Computed values

At the PBEsol level, a (1 0 0) slab of tetragonal Pt2CaGeSi (P4/nmm) (12.7 Å slab) shows a density of states within about 0.2 eV of the Fermi energy of 0.352 states/eV per atom. According to LDA, a (100) film of Sc2Zn2Sn (about 10 Å thick (on the ordered crystal's own axes), with Hf for the outermost Sc) has a density of states within about 0.2 eV of the Fermi energy of 0.799 states/eV per atom.